Calculated properties

With binary-encounter-Bethe (BEB) theory on Hartree-Fock orbitals with an ωB97M-V threshold, we obtain for gaseous In(dmae) (name: (2-dimethylaminoethoxo)indium) (remark: this method missed its lab check) a maximum total electron ionization cross section σ_max of 17.8 Å².
With r²SCAN with a full core hole, we obtain for an O atom (neighbours In at 2.04 Å (which has 6 O), In at 2.07 Å (5 O), In at 2.18 Å (6 O)) in amorphous mixed oxide of indium, gallium and zinc in the atomic proportions 4:1:1 (no defects, quench #6, broadening = 1 eV, energy calibrated to expt. ZnO peak) (remark: not checked against measurements; a learned potential made the glass) a σ_peak (O K-edge absorption, 1st of 2 peaks) of 1.16 Mb and an oxygen K-edge photoabsorption cross section at peak 2 of 2 of 0.81 Mb.
With r²SCAN, we obtain for an O atom (bonded to 3 In and 1 Zn; 2.76 Å from the defect) at an O vacancy holding one H (charge +1; as H on metal; the missing O was bonded to 3 In and 1 Zn; nearest metals Zn at 2.0 Å, In at 2.1 Å, In at 2.2 Å, In at 2.8 Å and In at 3.5 Å) in amorphous InZnO_x (In/Zn = 2/1) (remark: such values missed their lab check; a learned potential made the glass) a ¹⁷O QCC (C_Q) of 2.50 MHz and an EFG asymmetry parameter η of 0.75.
Calculations on the recoil ejection of AlCl from the surface of Cl-modified α-Al2O3(0001) (O → 2 Cl, 2.9 nm⁻², from the bare surface) (kick along the outward normal to the group fragment of 1 Al and 1 Cl as a whole, which has 2 Al-O and 2 Al-Cl bonds to the surface and whose Al lies 1.64 Å below the highest atom, 1.37 nm² cell at 0 K) with r²SCAN yield an average net atomic charge (Bader) per O atom bonded to it before the recoil is applied of -1.67 e.
With LAK on r²SCAN geometries, we obtain for an O atom (bonded to 1 In, 1 Ga and 1 Zn; 2.73 Å from the defect) at an O vacancy holding one H (charge -1; as H on metal; the missing O was bonded to 1 In, 2 Ga and 1 Zn; nearest metals Ga at 1.5 Å, Zn at 1.7 Å, In at 2.4 Å, Ga at 2.5 Å and Ga at 2.9 Å) in glassy InGaZnO4 (remark: such values missed their lab check; a learned potential made the glass; it may ionize in a larger cell; metals trap two of the electrons, and in HSE06 such forms are almost never as stable as charge +1) a ¹⁷O QCC (C_Q) of 4.85 MHz.
With HISS, we obtain for O-deficient site (V_O) with added N close to the a-HfO2/a-In3GaZn2O8 interface (d_int = 6.4 Å (in a-In3GaZn2O8, from interface #1)) (remark: one site in one model; shallow levels aren't counted; the defect moves or rebonds away from this site; includes a wider rearrangement of the stack; a more oxidized form may be more stable; its depth differs with its charge) a thermodynamically stable charge state with EF at the valence band maximum of amorphous In3GaZn2O8 of 5 e.
Calculations on 2H-MoSe2:Sb (P63/mmc, 6.25% Se-site substitution, [Sb] = 2.0×10²¹ cm⁻³) (bulk layered host at its undoped r2SCAN+rVV10 lattice constants, regularly spaced neutral dopants, without spin-orbit effects) with HSE06 on r²SCAN+rVV10 geometries (remark: not checked against measurements; the sampled k-points may miss some valleys) yield a Fermi energy below the valence band edge for jellium doping of the pure host to the same hole density of 0.482 eV.
Calculations on brittle cleavage along a (10-10) sheet of In solutes occupying Ga lattice sites in GaN in P63mc, no. 186 (wurtzite, 1.51 In atoms/nm² (1 per 4 primitive surface cells), charge-neutral supercell, cleaved across an interlayer spacing of 1.84 Å, both faces terminated by Ga and N) with HSE06 on r²SCAN geometries (remark: not checked against measurements) yield a segregation energy per In atom from the bulk to the relaxed fracture surface (negative for an embrittler) of -0.18 eV, a relative change in relaxed cleavage energy compared with the pristine crystal of -1.2 % and an energy per unit cross-sectional area to cleave into two relaxed surfaces of 3.54 J/m2.
Calculations on a Zn atom (bonded to 4 O; 2.69 Å from the defect) at an O vacancy holding one H (charge -1; as H on metal; the missing O was bonded to 1 In, 1 Ga and 1 Zn; nearest metals Zn at 1.7 Å, Ga at 1.7 Å, In at 2.3 Å, In at 2.8 Å and Zn at 3.2 Å) in amorphous In-Ga-Zn oxide (In:Ga:Zn = 2:1:3) with r²SCAN (remark: not checked against measurements; a learned potential made the glass; it may ionize in a larger cell; metals trap two of the electrons, and in HSE06 such forms are almost never as stable as charge +1; without the cell's charged background, about 0.2 eV higher per unit of positive charge; with the core hole its sign may differ) yield an initial-state chemical shift of the Zn 1s binding energy from its mean in the defect-free film of -0.17 eV and an initial-state Zn 1s core-level shift (CLS) from the same atom's binding energy in the pristine structure of -0.26 eV.
Calculations on an O atom (in OH; bonded to H, and to Si of the surface; donating an H bond to O; one of 2 alike) of reacted H2O2 (split into 2 × OH (on Si)) on Si(110), with one H on each top Si atom (coverage 0.80 per nm²) with HSE06 ΔSCF on r²SCAN+rVV10 geometries (remark: other products may be lower) yield an EB(O 1s) (adsorbate-free surface E_vac = 0, calibrated to one experimental line) of 536.34 eV.
With ωB97X-D3(BJ), we obtain for the transition state of the gas-phase protolysis PtH(CH3)2Cp + H2 → PtH2(CH3)Cp + CH4 (singlet pathway) an interatomic distance R(H-C) of the incipient bond of 1.71 angstrom and a MBO of the forming H–C bond of 0.26.
With ωB97X-D3(BJ), we obtain for the transition state for the gas-phase protolysis reaction Sn(CH3)3F + HF → Sn(CH3)2F2 + CH4 (singlet pathway) an interatomic distance R(H-C) of the incipient bond of 1.35 angstrom and a MBO of the forming H–C bond of 0.48.
Calculations on Ge on Al's site next to interstitial N in wurtzite AlN in P63mc (charge +1, spin 1/2, about Cs symmetry, nucleus: Al with 5 N at 1.91 to 2.22 Å, 3.22 Å from the atom with the most spin) with PBEsol on HSE06 geometries (remark: the isotropic part lacks core polarization) yield a ²⁷Al isotropic hyperfine coupling constant of -6.42 MHz and an axial part b of the aluminum-27 hyperfine interaction (A∥ = A_iso + 2b) of 0.24 MHz.
Calculations on the etch step (*N)2SiF2 + HF(g) → (*N)SiF3 + *NH (HF breaking the Si-N back bond; once the site has reacted with 1 HF) on β-Si3N4(10-10) with 4.5 NH2 and 4.5 NH per nm² (1.32 nm² cell) with r²SCAN+rVV10 yield a ΔZPE‡ (relative to the adsorbed state) of -0.04 eV, a ΔE_ZPE of the transition state vs. separated reactants of 0.02 eV, a zero-point vibrational energy (ZPVE) correction to the pre-reaction adsorption energy of 0.06 eV and a ZPE(product) − ZPE(separated reactants) of 0.13 eV.
With r²SCAN molecular dynamics, we obtain for the recoil ejection of Cl from the surface of amorphous HfO2 with 6.7 OH per nm², then modified (OH replaced by Cl: 5.0 per nm²) (kick along the outward normal to the Cl atom, which has 3 Cl-Hf bonds to the surface and lies 2.01 Å below the highest atom, 1.19 nm² cell at 0 K, one trajectory after a recoil of 7.69 eV) (remark: the fragment may still share charge with the slab where its flight was stopped; a learned potential made the glass) an outward normal displacement of Cl at t = 8.38 fs of 0.53 angstrom, an outward normal displacement of Cl at t = 17.32 fs of 1.06 angstrom, an outward normal displacement of Cl at t = 26.32 fs of 1.53 angstrom, an outward normal displacement of Cl at t = 36.82 fs of 2.02 angstrom, an outward normal displacement of Cl at t = 48.82 fs of 2.53 angstrom and an outward normal displacement of Cl at t = 62.32 fs of 3.05 angstrom.
Calculations on the reaction Al* + 3 F* + 3 Hacnac(g) → Al vacancy + Al(acnac)3(g) + 3 HF(g) (acnac = 4-iminopent-2-en-2-olate) at a top Al atom (originally bonded to 5 F) on α-AlF3(01-12), 5c site (surface unit cell of 1.92 nm²) with HSE06-D3(BJ)//r²SCAN+rVV10 (remark: r2SCAN+rVV10 missed its lab check on which materials etch) yield an energy of the overall reaction per atom removed of 4.78 eV.